DFT results

When Ag5Se3 in P-1, triclinic is calculated with r²SCAN, the mass per unit volume is 7.46 g cm⁻³, the energy relative to competing phases is 46 meV atom⁻¹, the cohesive energy (E_coh) is 2.82 eV/atom and the DOS at EF is 0.32 per eV per atom.

When the Ra2GaSbS5(100) surface in Pnma, orthorhombic is calculated with r2SCAN+rVV10, the surface energy γ is 0.48 J/m².

When Sr2Sn in Pnma is calculated with r²SCAN, the modulus of rigidity is 16 GPa and the modulus of elasticity in tension is 40 GPa.

When the Cs2RbAu3As2(0001) surface in R-3m, rhombohedral is calculated with r2SCAN+rVV10, the valence band maximum below the vacuum level is 2.31 eV.

When TiV3O9 in C2/m, monoclinic is calculated with r2SCAN+U (remark: the magnetic order is undecided), the largest atom-resolved magnetic moment is 0.66 μB, the μ0M is 0.08 T and the energetic preference for ferromagnetism over the lowest-lying alternative ordering is 0.0 meV per magnetic atom.

When Pb4Se3S in P4/mmm is calculated with r2SCAN+rVV10, the K0 is 56 GPa.

When YI3 in R-3, rhombohedral is calculated with diffusion Monte Carlo on cohesion (with LDA's fixed nodes, against r2SCAN+rVV10), the DMC correction to the cohesive energy is 0.02 eV/atom.

We ran r²SCAN on the PbAl2Sb2O7(0001) surface in R32, rhombohedral (remark: may be polar) and found that its surface energy γ is 1.46 J/m².

We ran r2SCAN+rVV10 on Tl2SnSe5 in I4/mcm, tetragonal and found that its K0 is 32 GPa.

When the α-Zr2N2S(01-13) surface is calculated with r²SCAN, the surface energy γ is 1.32 J/m².

When the LaPd2Sb2(100) surface in P4/nmm, tetragonal is calculated with r²SCAN, the surface energy γ is 0.79 J/m².

We ran r²SCAN on the ThCo2Ni3(201) surface in Cmmm, orthorhombic and found that its surface energy γ is 2.03 J/m².